Computed values

LDA run on Ca₂IrRh₃ (space group R3̄m), neutral Rh vacancy, 24-atom simulation cell (remark: doubtful: the average over energy may be far from the value at the Fermi level itself, and can even change the other way) finished: density of states within about 0.4 eV of the Fermi energy = 1.032 states/eV per atom